## wurtzite-type GaN(0001) layer contacted on both sides by grounded RhAl(110) electrodes, 8 cation planes thick, CsCl-type RhAl strained to fit the film, abrupt single-domain model, at the interface that the polarization points away from
r²SCAN+rVV10 results
remark: not checked against measurements; the electrode is strained by up to 7.4%
areal density of contacts from the film's N to the electrode's Al: 11.4 per nm²
shortest length of contacts from the film's N to the electrode's Al: 1.94 Å
mean length of contacts from the film's N to the electrode's Al: 2.04 Å
areal density of contacts from the film's N to the electrode's Rh: 4.6 per nm²
shortest length of contacts from the film's N to the electrode's Rh: 2.54 Å
mean length of contacts from the film's N to the electrode's Rh: 2.54 Å